{"compound": "alpha-MoO₃", "space_group": "Pnma, #62", "system": "atomically thin sheet, 2 ML", "method": "rev-vdW-DF2", "mean distance to the nearest neighbour [Å]": 1.769, "height between the outermost atoms [Å]": 13.50, "mean spacing of the layers [Å]": 7.194}
{"compound": "AgCuAs2S2", "space_group": "Pmn21", "system": "(100) surface, 5.8 Å film", "method": "PBE", "mean distance to the nearest neighbour [Å]": 2.271, "distance between the film's outermost nuclei [Å]": 4.344, "shortest distance between two atoms [Å]": 2.187}
{"compound": "B1 LaSe(001) slab", "system": "15.3 Å thick layer", "method": "PBE", "mean distance to the nearest neighbour [Å]": 3.002, "distance between the film's outermost nuclei [Å]": 12.60, "shortest distance between two atoms [Å]": 2.925}
{"compound": "LuOs₂Si₂(100) slab", "space_group": "I4/mmm, #139", "system": "8.2 Å thick layer", "method": "PBEsol", "mean distance to the nearest neighbour [Å]": 2.496, "distance between the film's outermost nuclei [Å]": 6.363, "shortest distance between two atoms [Å]": 2.339}